Relaxed structures from a DFT study of the aqueous cleavage of the Si-O bond of Si(OH)F2-OSiH3 (a cluster model of SiO2) by HF; 2 further explicit waters

They can include metastable forms and fragments. Learned potentials proposed many of the starting structures.

The reactants' complex (3 F, 9 H, 4 O and 2 Si atoms, singlet), relaxed in B3LYP-D4 in a continuum of water:
18
pbc="F F F"
O -0.809 0.139 0.127
Si -1 1.217 -1.038
F -2.128 2.29 -0.668
F -1.553 0.538 -2.376
O 0.36 1.985 -1.353
Si 1.977 2.27 -1.119
F -0.09 -3.274 1.525
O 1.331 -1.424 0.844
O -2.341 -1.827 0.775
H -1.482 -0.583 0.377
H 2.732 1.599 -2.199
H 2.186 3.733 -1.171
H 2.375 1.733 0.202
H 0.538 -2.52 1.269
H 1.84 -1.045 1.579
H 0.676 -0.733 0.585
H -1.676 -2.457 1.124
H -2.937 -1.641 1.519

The products' complex (3 F, 9 H, 4 O and 2 Si atoms, singlet), relaxed in B3LYP-D4 in a continuum of water:
18
pbc="F F F"
O -1.376 -0.552 -0.546
Si -1.584 0.933 -1.25
F -1.816 0.338 -2.787
F -0.286 1.789 -1.707
O 0.829 -1.155 0.954
Si 1.974 -2.18 0.323
F -3.048 1.631 -1.233
O -1.333 1.728 0.416
O 0.903 1.485 1.578
H -1.49 -1.304 -1.149
H 3.106 -2.16 1.275
H 1.436 -3.558 0.197
H 2.422 -1.715 -1.014
H 1.07 0.523 1.419
H -2.018 1.573 1.089
H -0.407 1.661 0.886
H 0.004 -0.992 0.433
H 1.614 1.956 1.115

An intermediate (3 F, 9 H, 4 O and 2 Si atoms, singlet), relaxed in B3LYP-D4 in a continuum of water:
18
pbc="F F F"
O 0.923 1.589 -0.364
Si -0.389 1.532 0.698
F 0.328 2.724 1.662
F -1.684 2.507 0.465
O -0.437 0.458 1.95
Si -0.921 -1.104 2.163
F -1.118 0.397 -0.378
O -0.286 -1.647 -1.944
O 1.765 -0.212 -1.924
H 1.625 2.205 -0.1
H -0.146 -2.021 1.292
H -2.368 -1.261 1.879
H -0.664 -1.446 3.582
H -0.733 -1.685 -2.805
H -0.807 -1.019 -1.398
H 2.509 -0.677 -1.5
H 1.447 0.541 -1.277
H 0.956 -0.883 -2.001

An intermediate (3 F, 9 H, 4 O and 2 Si atoms, singlet), relaxed in B3LYP-D4 in a continuum of water:
18
pbc="F F F"
O 0.987 -1.227 2.073
Si 1.351 -0.555 0.616
F 1.383 1.059 0.385
F 1.45 -1.398 -0.767
O -0.484 -0.491 0.355
Si -1.718 -0.881 1.454
F 3.003 -0.611 0.847
O -1.2 0.358 -1.859
O 0.694 2.232 -2.176
H -0.797 -0.144 -0.613
H -1.675 -2.32 1.777
H -2.958 -0.558 0.716
H -1.6 -0.04 2.66
H 1.734 -1.447 2.649
H -1.1 -0.32 -2.547
H -0.548 1.078 -2.084
H 1.095 2.113 -1.297
H 0.385 3.152 -2.189
